We ran r2SCAN on ZrTa₅Mo₆ [No. 12] and found that its lattice constant a is 7.925 Å, its b is 13.71 Å and its c-axis length is 4.570 Å.
When the Sn_Si defect (site 4 of 4) in Sr₅Ca₃Si₄ [No. 6] (1-in-8 replacement) is calculated with HSE06, the lattice constant a is 8.167 Å, the b is 5.012 Å, the c-axis length is 9.305 Å, the mean dopant–neighbour distance over the 9 closest atoms is 3.386 Å and the change in average atomic volume is 1.934 %.
We ran r2SCAN on C substituting for P (site 3 of 6) in In5Al2NP6 [P1] (1 in 12) and found that its lattice constant a is 3.880 Å, its b is 8.847 Å, its c-axis length is 9.755 Å, its mean dopant–neighbour distance over the 4 closest atoms is 2.071 Å and its change in average atomic volume is -3.841 %.
When TiPdNiAl [F-43m] is calculated with r2SCAN, the lattice constant a is 6.045 Å, the density is 7.214 g/cc, the average distance from each atom to its closest neighbor is 2.618 Å and the minimum interatomic distance is 2.618 Å.
When Ba2AgIn7 [C222] is calculated with r2SCAN, the lattice constant a is 6.955 Å, the b is 6.978 Å and the c-axis length is 12.08 Å.
We ran HSE06 on LiGaSe2 [P-4m2] and found that its lattice constant a is 3.912 Å, its c-axis length is 6.040 Å, its density is 4.215 g/cc, its average distance from each atom to its closest neighbor is 2.451 Å and its average bond length from Ga to its 4 closest atoms is 2.430 Å. In the lab, LiGaSe2 (Pna21) shows a density of 4.24 g/cm³ (single crystal, calculated from X-ray cell).
When the P_N defect in rock-salt CeN (dopant: P, 6.25%) is calculated with PBEsol, the lattice constant a is 5.036 Å, the mean dopant–neighbour distance over the 6 closest atoms is 2.662 Å and the change in average atomic volume is 2.859 %.
We ran r2SCAN on Al substituting for Ge in GeSi4 [I41/amd] (1 in 10) and found that its lattice constant a is 3.880 Å, its c-axis length is 27.42 Å, its mean dopant–neighbour distance over the 4 closest atoms is 2.421 Å and its change in average atomic volume is 0.339 %.
We ran r2SCAN on Si substituting for Al in Ti2AlN [P63/mmc] (1 in 8) and found that its lattice constant a is 2.974 Å, its c-axis length is 13.52 Å, its mean dopant–neighbour distance over the 12 closest atoms is 2.868 Å and its change in average atomic volume is -0.958 %.
When the Si_Ga defect (next to 6 Mg and 3 Sc) in MgScGa [No. 157] (1-in-9 replacement) is calculated with r2SCAN, the lattice constant a is 7.015 Å, the c-axis length is 4.188 Å, the mean dopant–neighbour distance over the 9 closest atoms is 2.794 Å and the change in average atomic volume is -0.280 %.
We ran HSE06 on C substituting for N (site 5 of 8) in ZnN6 [P1] (1 in 24) and found that its lattice constant a is 5.793 Å, its b is 6.264 Å, its c-axis length is 7.347 Å, its average distance from the dopant site to its nearest neighbor is 1.186 Å and its change in average atomic volume is 1.631 %.
We ran PBEsol on Al substituting for Co (site 2 of 2) in Co2Si [Pnma] (1 in 16) and found that its lattice constant a is 4.863 Å, its b is 3.665 Å, its c-axis length is 7.044 Å, its mean dopant–neighbour distance over the 13 closest atoms is 2.535 Å and its change in average atomic volume is 2.057 %.